Calculated properties

r²SCAN run on zincblende InP [F-43m, #216], Ga on the P site, net spin moment: 2 μB for charge +2, 3 μB for charge +1 (remark: one charge is never the lowest (negative U); the same atoms are lower as another defect; the spin is unsure; one charge would lose its carrier to a band; from an extrapolated curve; such barriers missed their lab check, and real ones can be far lower) finished: non-radiative electron-capture barrier by Marcus theory, starting from charge state +2 = 2.22 eV, activation barrier for capture of a hole at charge +1, Marcus model = 0.15 eV
HISS run on alpha-quartz O2Si [P3221, #154], Pd on the Si site, net spin moment: 1 μB for charge +1, 2 μB for charge 0 (remark: the spin is unsure; a lower state was found; such barriers missed their lab check, and real ones can be far lower) finished: activation barrier for capture of a hole at charge 0, Marcus model = 0.00 eV
HISS run on 4H-SiC [P63mc], B on Si's site next to a vacancy of Si, on the hexagonal site of Si and the hexagonal site of Si, net spin 1 μB at charge 0 and 0 μB at charge -1 (remark: the same atoms are lower as another defect; may be a broken-symmetry spin state; the spin is unsure; such barriers missed their lab check, and real ones can be far lower) finished: non-radiative electron-capture barrier by Marcus theory, starting from charge state 0 = 1.06 eV, activation barrier for capture of a hole at charge -1, Marcus model = 0.07 eV
r²SCAN run on monoclinic O2Zr, Rh on the Zr site, spin magnetic moments of 1 and 0 μB in charge states -4 and -5, respectively, metastable in charge state -5 (remark: one charge is never the lowest (negative U); it has rearranged away from the named sites; one vibration describes it poorly; one charge would lose its carrier to a band; from an extrapolated curve; such barriers missed their lab check, and real ones can be far lower) finished: non-radiative electron-capture barrier by Marcus theory, starting from charge state -4 = 0.43 eV
r²SCAN run on monoclinic HfO2 [P21/c], Rh on Hf's site, net spin 1 μB at charge -2 and 0 μB at charge -3, in a metastable form at charge -3 (remark: a lower electronic state was found; one vibration describes it poorly; the host also self-traps holes; such barriers missed their lab check, and real ones can be far lower) finished: activation barrier for capture of a hole at charge -3, Marcus model = 0.61 eV
DD-r2SCAN run on diamond cubic Si [Fd-3m, #227], Sc in an interstitial position, net spin moment: 1 μB for charge +2, 2 μB for charge +1 (remark: the spin is unsure; such barriers missed their lab check, and real ones can be far lower) finished: non-radiative electron-capture barrier by Marcus theory, starting from charge state +2 = 1.48 eV, activation barrier for capture of a hole at charge +1, Marcus model = 0.76 eV
HSE run on wurtzite GaN, Cu on the Ga site, net spin moment: 2 μB for charge 0, 1 μB for charge -1 (remark: the carrier changes its orbital on the way; such barriers missed their lab check, and real ones can be far lower) finished: non-radiative electron-capture barrier by Marcus theory, starting from charge state 0 = 1.85 eV, activation barrier for capture of a hole at charge -1, Marcus model = 0.19 eV
DD-r2SCAN run on Si2N2O [Cmc21], vacancy of N, net spin 0 μB at charge +1 and 1 μB at charge 0 (remark: the same atoms are lower as another defect; such barriers missed their lab check, and real ones can be far lower) finished: non-radiative electron-capture barrier by Marcus theory, starting from charge state +1 = 1.34 eV, ΔEb for hole capture, q = 0 (classical, from potential energy curves along the configuration coordinate) = 1.68 eV, activation barrier for capture of a hole at charge 0, Marcus model = 0.97 eV
HISS run on β-Ga2O3 [C2/m, #12], C in an interstitial position, net spin moment: 0 μB for charge +2, 1 μB for charge +1 (remark: one charge is never the lowest (negative U); the host also self-traps holes; from an extrapolated curve; such barriers missed their lab check, and real ones can be far lower) finished: activation barrier for capture of a hole at charge +1, Marcus model = 1.32 eV
HSE run on β-N4Si3 [P63/m, #176], Si-on-N antisite paired with a N monovacancy, N sites with 3 Si ligands, mean bond length 1.73 Å, and 3 Si ligands, mean bond length 1.74 Å, net spin moment 0 μB when the charge is +2 and 1 μB when it is +1, metastable geometry at charge +1 (remark: such barriers missed their lab check, and real ones can be far lower) finished: non-radiative electron-capture barrier by Marcus theory, starting from charge state +2 = 1.06 eV, ΔEb for hole capture, q = +1 (classical, from potential energy curves along the configuration coordinate) = 1.20 eV, activation barrier for capture of a hole at charge +1, Marcus model = 0.94 eV
HISS run on ordered Hf0.5Zr0.5O2 [Pc, #7], Mg on the Hf site, net spin moment: 0 μB for charge 0, 1 μB for charge -1 (remark: the same atoms are lower as another defect; one charge is never the lowest (negative U); one vibration describes it poorly; the host also self-traps holes; from an extrapolated curve; such barriers missed their lab check, and real ones can be far lower) finished: activation barrier for capture of a hole at charge -1, Marcus model = 0.26 eV
r²SCAN run on α-Al2O3 [R-3c], interstitial Au, net spin 0 μB at charge +1 and 1 μB at charge 0, in a metastable form at charge +1 (remark: one charge is never the lowest (negative U); such barriers missed their lab check, and real ones can be far lower) finished: non-radiative electron-capture barrier by Marcus theory, starting from charge state +1 = 0.26 eV, activation barrier for capture of a hole at charge 0, Marcus model = 1.95 eV
DD-r2SCAN run on zincblende Si0.5Ge0.5, Sb on the Si site paired with H in an interstitial position, ordered compound, not a random alloy, M_tot(q = +2) = 0 μB, M_tot(q = +1) = 1 μB, q = +1 in a local, not global, energy minimum (remark: one charge is never the lowest (negative U); the pair isn't bound at some charges; such barriers missed their lab check, and real ones can be far lower) finished: non-radiative electron-capture barrier by Marcus theory, starting from charge state +2 = 1.05 eV, ΔEb for hole capture, q = +1 (classical, from potential energy curves along the configuration coordinate) = 0.65 eV, activation barrier for capture of a hole at charge +1, Marcus model = 0.61 eV
DD-r2SCAN run on wurtzite AlN [P63mc, #186], Be on the Al site paired with an Al monovacancy, spin magnetic moments of 1 and 0 μB in charge states +1 and 0, respectively, metastable in charge state +1 (remark: the same atoms are lower as another defect; may be a broken-symmetry spin state; the spin is unsure; the carrier changes its orbital on the way; such barriers missed their lab check, and real ones can be far lower) finished: activation barrier for capture of a hole at charge 0, Marcus model = 0.00 eV